DFT results

formula & space group & case & method & lowest two-atom swap energy from a machine-learned potential [eV] & ΔE of the lowest-energy competing ordering in a small cell (machine-learning potential) [meV atom⁻¹] \\
\hline
NiCu2Zn & P4/mmm & pair: Cu Ni & a learned potential & 0.17 & 10 \\